bare anatase TiO2(101), etch step COF2(g) → COF (on 1 O and 1 Ti) + F (on 1 Ti) (COF2 breaking its C-F bond), 1.16 nm² cell
functional: RPBE//r2SCAN+rVV10
remark: not checked against measurements; the path starts from an adduct; the saddle covers only a later part of the step
activation barrier relative to the adsorbed reactants: 0.57 eV
E(TS) − E(separated reactants): 0.61 eV
overall energy barrier (largest rise from any state to a later one): 0.61 eV

MgSiO3 (amorphous), reaction Mg-O + H2O → Mg-OH + H-O of one molecule with one Mg-O bond, at one 1.91 Å bond picked for a low transition state, with the attacked Mg bonded to 5 O, and the leaving O to 1 Si and 2 Mg at angles of 88° and 170° to the bond
functional: PBE0-D3(BJ) on r2SCAN+rVV10 geometries
remark: barely checked against measurements; a learned potential made the glass; other bonds change too; probably about 0.2 eV too low, to judge by coupled cluster on molecules; the search is unsure in glasses with a metal; includes the molecule's move from another atom, where it may react more easily; the attacked bond doesn't fully break
activation energy E_a from the lowest-energy pre-reaction state at the bond: 0.61 eV

amorphous Si3N4, reaction Si-N + H2S → Si-SH + H-N of one molecule with one Si-N bond, at one 1.81 Å bond picked as typical, with the attacked Si bonded to 4 N, and the leaving N to 3 Si at angles of 114° and 125° to the bond
functional: r2SCAN+rVV10
remark: barely checked against measurements; a learned potential made the glass; other bonds change too; probably about 0.2 eV too low, to judge by coupled cluster on molecules; the highest of 2 saddles; includes the molecule's move from another atom, where it may react more easily; a higher saddle may lie on the way
activation energy E_a from the lowest-energy pre-reaction state at the bond: 1.03 eV

bare Ru(0001), reaction Hf(NMe2)4 → C8H23HfN4* + H* (by C-H scission; Hf(NMe2)4 = tetrakis(dimethylamido)hafnium) at a full inhibitor layer of CF3COOH (bound by CF3COOH → C2O2F3* + ½ H2; 6.3 per nm²), 1.57 nm² cell
functional: rev-vdW-DF2//r2SCAN+rVV10
remark: not checked against measurements; a higher saddle may lie on the way; other bonds change too; the adsorbed precursor is ionized, so this holds only at about one per cell; the inhibitors move aside, over an unknown barrier
activation energy from the adsorbed state: 3.51 eV